Within SevenNet-0 (machine-learned potential), Ta8Nb2CrMo (I4/mmm) is found to have a compression modulus of 206 GPa.
Within Stillinger-Weber (force field), Cd5Zn2Se2Te5 (R3m) is found to have a compression modulus of 49 GPa.
Within r²SCAN+D3(BJ), Ti2VReS8 (Imm2) is found to have a compression modulus of 53 GPa.
Within SevenNet-l3i5 (machine-learned potential), CsBi2NbSe6 (C2/m) (remark: doubtful: it relaxed to a cell whose proportions differ from the given one's by over 8%) is found to have a compression modulus of 12 GPa.
Within r²SCAN+D3(BJ), SeOF2 (seleninyl difluoride) (P2_1/m) is found to have a compression modulus of 15 GPa.
Within PET-OMAD-S (machine-learned potential), MgCdZnHgS4 (Pmm2) (fixed MgCdZnHgSe4 cell) is found to have a compression modulus of 32 GPa.
Fe3Pt2Ni3 (R3m) was studied in EAM (force field), where its compression modulus equals 157 GPa.
Within PET-OMat-S (machine-learned potential), Ti5Co4Al (P4/mmm) is found to have a compression modulus of 142 GPa.